Calculated properties

r2SCAN+rVV10 gives a (100)-oriented surface of intermetallic K<sub>2</sub>InGaSn<sub>4</sub> (space group No. 4) a surface energy γ of 0.55 J/m².

r²SCAN predicts that a (0001)-oriented surface of Li<sub>3</sub>BO (space group No. 166) has a surface energy γ of 0.17 J/m².

r2SCAN+rVV10 gives a (111)-oriented surface of ruthenium indium antimonide Ru<sub>3</sub>In<sub>2</sub>Sb<sub>5</sub> (space group No. 217) a surface energy γ of 1.26 J/m².

GGA-PBEsol gives the (10-1) surface of Y2Sc4SiS5 (space group C2/m) a surface energy γ of 0.69 J/m².

r²SCAN gives a (221)-oriented surface of zinc beryllium sulfide Zn<sub>3</sub>Be<sub>2</sub>S<sub>5</sub> (space group No. 5) a surface energy γ of 0.60 J/m².

r²SCAN predicts that a (101)-oriented surface of scandium technetium aluminum silicide Sc<sub>4</sub>Tc<sub>2</sub>AlSi (space group No. 123) has a surface energy γ of 1.78 J/m².

r²SCAN gives a (0001)-oriented surface of sodium lanthanum antimonide Na<sub>6</sub>LaSb<sub>3</sub> (space group No. 166) a surface energy γ of 0.35 J/m².

r²SCAN predicts that a (101)-oriented surface of GeSiB<sub>2</sub>As<sub>4</sub>O<sub>13</sub> (space group No. 4) has a surface energy γ of 0.97 J/m².

r²SCAN gives a (110)-oriented surface of cesium copper sulfide CsCu<sub>3</sub>S<sub>3</sub> (space group No. 223) a surface energy γ of 0.43 J/m².

r²SCAN gives a (110)-oriented surface of iron antimonide FeSb<sub>2</sub> (space group No. 58) a surface energy γ of 0.85 J/m².

r²SCAN gives a (100)-oriented surface of intermetallic RuBe<sub>3</sub> (space group No. 51) a surface energy γ of 2.76 J/m².

r²SCAN predicts that the (110) surface of Zr2Si3 (space group Pmmn) has a surface energy γ of 1.70 J/m².

r²SCAN predicts that a (110)-oriented surface of intermetallic NbW<sub>3</sub> (space group No. 225) has a surface energy γ of 3.27 J/m².

r²SCAN gives a (011)-oriented surface of RuAsP (space group No. 31) (remark: may be polar) a surface energy γ of 1.75 J/m².

r²SCAN gives a (101)-oriented surface of PtPHSe (space group No. 7) (remark: may be polar) a surface energy γ of 0.67 J/m².

r²SCAN predicts that a (331)-oriented surface of intermetallic Sr<sub>6</sub>Mg<sub>23</sub>In (space group No. 225) has a surface energy γ of 0.68 J/m².

r²SCAN gives a (0001)-oriented surface of lithium copper sulfide Li<sub>2</sub>Cu<sub>5</sub>S<sub>5</sub> (space group No. 166) a surface energy γ of 0.33 J/m².

r²SCAN predicts that a (001)-oriented surface of strontium lanthanum rhodium oxide SrLaRh<sub>2</sub>O<sub>6</sub> (space group No. 31) has a surface energy γ of 1.41 J/m².

r²SCAN gives a (21-30)-oriented surface of yttrium silicide YSi<sub>2</sub> (space group No. 191) a surface energy γ of 0.64 J/m².

r2SCAN+rVV10 predicts that a (101)-oriented surface of lithium tin germanide Li<sub>3</sub>SnGe<sub>2</sub> (space group No. 88) has a surface energy γ of 0.67 J/m².

r²SCAN gives the (100) surface of Sc2TiS5 (space group C2) a surface energy γ of 0.23 J/m².

r²SCAN predicts that the (110) surface of ThPtSb3 (space group Pbcm) has a surface energy γ of 0.66 J/m².

r²SCAN gives a (010)-oriented surface of lithium bismuth oxide LiBiO<sub>2</sub> (space group No. 31) a surface energy γ of 0.07 J/m².

r²SCAN gives a (110)-oriented surface of chromium iron nickel boride CrFeNi<sub>2</sub>B<sub>4</sub> (space group No. 25) a surface energy γ of 2.31 J/m².